1. α-cristobalite SiO2 (101) with silanol number αOH = 4.9 nm⁻² (single silanols), C atom (in C9H17N2O3Zr; bonded to 2 H, N and O) of the adsorbed product of the step O-Zr(C5H5)(NMe2)2* + O3 → O-Zr(C5H5)(NMe2)(NMeCH2-OOOH)* (earlier: ZrCp(NMe2)3 binds at O-H and loses NMe2 as HNMe2), surface concentration Γ = 0.61 nm⁻²: r2SCAN+rVV10 (remark: the product may have lower forms) shortest C–H bond 1.09 Å, longest C–H bond length 1.10 Å, height relative to the topmost heavy atom of the surface before adsorption 2.7 Å
2. bare monoclinic HfO2(001), C atom (bonded to 2 H and 2 C; one of 2 alike) of intact adsorbed Ru(EtCp)2, coverage 0.95 per nm²: r2SCAN+rVV10 (remark: the surface is metastable, as it has a lower form; partly dissociated, with a bond stretched by over 18%; a bond of the surface opens) shortest C–H bond 1.09 Å, longest C–H bond length 1.10 Å, shortest C–C bond 1.50 Å, max. C-C bond distance 1.53 Å, height relative to the topmost heavy atom of the surface before adsorption 2.5 Å